Computed values

Calculations on CdHg3S4 (Cm) with PBE (remark: doubtful: it includes the strain energy of another functional's geometry) yield a ΔE_mix vs. P63mc CdS and P63mc HgS of 2.378 meV atom⁻¹.